Simulation summary

monoclinic HfO2(001) film on an amorphous SiO2 substrate, Hf atom (bonded to 6 O at 2.03 to 2.25 Å and 1 H at 2.04 Å; bonded to the added H; 1.0 Å into the monoclinic HfO2 from the interface) at an O vacancy with added 2 H (charge 0; 0.3 Å into the amorphous SiO2 from the interface) in a stack by hybrid DFT (HSE06) (remark: one small model of the interface; atoms move off their sites) → IAO-derived net atomic charge q(Hf) in the ground state 1.56 e